Crystal & Space group & Functional & Result \\
\hline
BaHfSe3 & C2/c, monoclinic & r²SCAN+rVV10 & CBM effective mass 0.20 m_e \\
Ca3CuSn3 & C2/m, monoclinic & r²SCAN & DOS(E_F) 0.26 per eV per atom \\
Y2Be2SiO7 & P-421m & r²SCAN shifted to the HSE06 gap & ordinary refractive index at 589 nm 1.82; c-axis refractive index at 589 nm 1.79 \\
Mg14ZnMnO16 & Pmmm & r²SCAN+U & CBM effective mass 0.37 m_e \\
Ag3Cu2 & C2/m, monoclinic & r²SCAN & E_form 0.06 eV/atom \\
Ti4FeCo3 & P4/mmm & r²SCAN & total magnetic moment per atom 0.34 Bohr magnetons per atom \\
InRhZn & Cmcm, orthorhombic & r²SCAN & Rh 4d electron count per atom (filled states) 8.6; rhodium 4d band centre (filled states only, Fermi level at zero) -2.31 eV; Zn 3d electron count per atom (filled states) 10; zinc 3d band centre (filled states only, Fermi level at zero) -7.41 eV; In 5s electron count per atom (filled states) 1.2; indium 5s band centre (filled states only, Fermi level at zero) -5.93 eV \\
Ca5N5Np & C2/m, monoclinic & r²SCAN & DOS effective mass m_d* of the conduction band 6.6 m_e; CB effective density of states at 300 K 4.3e+20 per cm³; energy separation to the next conduction band of the same spin 0.02 eV; effective mass of holes 7.6 m_e; density of states effective mass of holes 11 m_e; hole effective density of states (Nv) at 300 K 9.4e+20 per cm³ \\
La3Mg2Ga9 & Immm & r²SCAN & absorption cross section per unit volume of a small sphere in water from 400 to 700 nm 11 μm²/μm³; absorption cross section per unit volume of a small sphere in water from 700 to 1350 nm 4.0 μm²/μm³ \\
FInN & C2/m, monoclinic & r²SCAN+rVV10 & volume 20.8 Å3/atom \\
C16H12N6O2 & P2_1/c, monoclinic & r²SCAN+rVV10 & electron effective mass along a direction 3° from [100] 1.1 m_e; electron effective mass along a direction 3° from the reciprocal axis c* 2.8 m_e; electron effective mass along [010] 3.5 m_e \\
K6HF5 & C2/m & r²SCAN & K 3p electron count per atom (filled states) 6.0; normalized first moment of the occupied K 3p projected density of states about the VBM -12.29 eV; H 1s electron count per atom (filled states) 1.6; normalized first moment of the occupied H 1s projected density of states about the VBM -0.05 eV; F 2p electron count per atom (filled states) 5.8; normalized first moment of the occupied F 2p projected density of states about the VBM -2.86 eV \\
Ba2Mg3In2 & C2/m & r²SCAN & elastic modulus c44 20.8 GPa; elastic modulus c55 10.7 GPa; elastic modulus c66 21.1 GPa; elastic modulus c15 0.2 GPa; elastic modulus c25 -3.9 GPa; elastic modulus c35 2.0 GPa \\
Cl3LiV & C2/m, monoclinic & r²SCAN+U & maximum integrated spin magnetization within an atomic sphere 2.49 μB \\
RbLiHg2Cl6 & R-3 & r²SCAN+rVV10 & in-plane (ab) electron effective mass 0.56 m_e; electron effective mass along c 1.1 m_e \\
Ti2CrPt & P4/mmm & r²SCAN & shear modulus G 73.8 GPa; Young's modulus of elasticity 194 GPa; negative ratio of transverse to axial strain 0.31; theoretical density 9.68 g cm⁻³; modulus of hydrostatic compression 170 GPa; universal anisotropy index (5G_V/G_R + K_V/K_R − 6) 0.10 \\